Compound; Space group; Case; Functional; Result
HfGe2Si3N8; C2/m; neutral Ge-on-Si antisite (4-fold site), 56-atom cell; hybrid DFT (HSE06); "calculated largest energy gap near the Fermi level 2.597 eV; calculated HOMO-LUMO energy gap ΔE_HL 2.597 eV"
MoW3Ta3; #8; -; vdW-DF-cx; electronic DOS in a window of about ±0.4 eV centered on the Fermi energy 0.639 states/eV per atom